DFT results

Formula & Space group & Functional & Result \\
\hline
La3Pd4Cu4 & Immm & r2SCAN & electron occupation of the 5d subshell per lanthanum atom 2.2; centroid of the occupied La 5d PDOS (E$_F$ = 0) -2.50 eV; electron occupation of the 4f subshell per lanthanum atom 0.2; centroid of the occupied La 4f PDOS (E$_F$ = 0) -2.28 eV; electron occupation of the 4d subshell per palladium atom 9.3; centroid of the occupied Pd 4d PDOS (E$_F$ = 0) -2.98 eV \\
FeY$_6$Te$_2$ & P$\bar{6}$2m, no. 189 & r2SCAN+rVV10 & electron occupation of the 4d subshell per yttrium atom 2.2; centroid of the occupied Y 4d PDOS (E$_F$ = 0) -1.58 eV; electron occupation of the 3d subshell per iron atom 6.7; centroid of the occupied Fe 3d PDOS (E$_F$ = 0) -2.47 eV; electron occupation of the 5s subshell per tellurium atom 1.6; centroid of the occupied Te 5s PDOS (E$_F$ = 0) -12.61 eV \\